Calculated properties

Within optB86b-vdW, Pd5Au2Zn2 (C2/m) is found to have a density of states within about 0.2 eV of the Fermi level of 0.446 states/eV per atom.

Within HSE06, La$_{2}$PdCuGe$_{2}$ (No. 187) is found to have a density of states within about 0.4 eV of the Fermi level of 0.370 states/eV per atom.

Pb$_{3}$STe$_{2}$ (No. 12) was studied in rSCAN, where its calculated band gap equals 0.78 eV.

Within HSE06, ZrSiO$_{4}$ (zirconium silicate) (No. 141) is found to have a calculated widest gap near the Fermi level of 6.442 eV and a calculated gap between filled and empty levels of 6.442 eV. Experiment gives it a band gap of 6.5 eV (body-centred tetragonal, approximate experimental value).

Within DD-r2SCANH, a neutral Te-on-Cd antisite (site 4 of 4) in MgCd4Se2Te3 (Cm) (30-atom cell) is found to have a calculated widest gap near the Fermi level of 1.672 eV and a calculated gap between filled and empty levels of 1.672 eV.

A neutral vanadium monovacancy in Zr$_{2}$V$_{3}$Al (No. 166) (24-site supercell, all Δμ = 0 relative to the elemental phases) was studied in r2SCAN, where its defect formation energy equals 1.60 eV.

The (100) surface of NbRu$_{3}$ (No. 139) (3.8 Å thick layer) was studied in optB88-vdW, where its work function equals 4.35 eV.

NpB$_{12}$ (neptunium dodecaboride) (No. 225) was studied in v2-sregTM, where its calculated band gap equals 0.00 eV.

Vanadium replacing Cu in 3R beta-CuCNS (No. 160) (V doping level: 12.5%) was studied in LDA+U, where its net spin moment of the cell equals 4.002 μB and its largest spin moment on one atom equals 2.843 μB.

SnSi$_{7}$Ge$_{8}$ (No. 111) was studied in TASK, where its calculated widest gap near the Fermi level equals 0.968 eV and its calculated gap between filled and empty levels equals 0.968 eV.

Within r2SCAN, Ca replacing Mg in MgCdZnO$_{3}$ (No. 12) (1 of 6 replaced) is found to have a lattice constant a of 13.83 Å, a lattice constant b of 3.111 Å, a lattice constant c of 6.299 Å, a mean distance from the doped site to its 6 nearest neighbours of 2.323 Å and a change in volume per atom of 1.869 %.

Sc6ON4 (C2/m) was studied in r2SCAN, where its volume equals 12.4 Å³ per atom.